crystal	case	theory	remark	log10 of the rate of crossing the barrier in s⁻¹ (from the gas at 1 Torr, per free site, 25 °C)	log10 of the rate of crossing the barrier in s⁻¹ (from the gas at 1 Torr, per free site, 250 °C)	log10 of the rate of crossing the barrier in s⁻¹ (from the gas at 1 Torr, per free site, 600 °C)	log10 of the rate constant of crossing the barrier in s⁻¹ (from the adsorbed state, 25 °C)	log10 of the rate constant of crossing the barrier in s⁻¹ (from the adsorbed state, 250 °C)	log10 of the rate constant of crossing the barrier in s⁻¹ (from the adsorbed state, 600 °C)
OH-terminated SiO2(101) (α-cristobalite, single silanols, 4.9 OH nm⁻²)	etch step (*CH2)2(*O)SiF + H2O(g) → (*CH2)2SiF(OH) + *OH (H2O breaking the Si-O back bond; CH2 in place of two of the site's O neighbours), simulation cell of 1.63 nm²	transition-state theory on RPBE//r2SCAN+rVV10	r2SCAN+rVV10 missed its lab check on barriers	-25.7	-14.0	-7.7	-20.2	-6.6	0.6